r2SCAN, from the Fermi surface gives tetragonal Cu4P3Y in P4/nmm, No. 129 a ⟨ħω_p⟩ of 2.95 eV.
r2SCAN+U+rVV10 predicts that alpha-VTeO4 in P21/c (remark: the magnetic order is undecided) has a magnetic moment of 0.17 Bohr magnetons per atom.